First-principles data

| formula | symmetry | method | ΔH_f [eV/atom] |
|---|---|---|---|
| PbMg8Hg7Zn16S32 | P-42m | r2SCANh | -0.97 |
| orthorhombic Na-In-Sn compound NaInSn2 | P212121, no. 19 | r2SCANh | -0.22 |
| orthorhombic Sc-Mn-Pt compound ScMnPt2 | Pmmm, no. 47 | r2SCAN | -1.02 |
| monoclinic Nb-Ga-Sn compound Nb18Ga11Sn | C2, no. 5 | r2SCAN | -0.41 |